Simulation summary

With r2SCAN, we obtain for the Ca<sub>Zr</sub>–Ti<sub>Zr</sub> complex in monoclinic ZrO<sub>2</sub> (net charge -2 e) (remark: such values missed their lab check, which had only other elements) an initial-state chemical shift of the zirconium 3d binding energy for one atom 3.1 Å from the centre of the defect, referenced to the perfect lattice of -0.32 eV and an initial-state chemical shift of the zirconium 3d binding energy for one atom 4.2 Å from the centre of the defect, referenced to the perfect lattice of -0.50 eV.